- OsNpPN [P4/nmm]: r²SCAN P 3p electron count per atom (filled states) 3.3, band center ε_3p − EF of occupied P states -4.95 eV, N 2p electron count per atom (filled states) 3.6, band center ε_2p − EF of occupied N states -3.46 eV
- CsPuP₂O₈ [P3̄]: r2SCAN+U P 3p electron count per atom (filled states) 1.0, P 3p-band center vs. VBM (occupied states) -4.84 eV, O 2p electron count per atom (filled states) 4.9, O 2p-band center vs. VBM (occupied states) -2.70 eV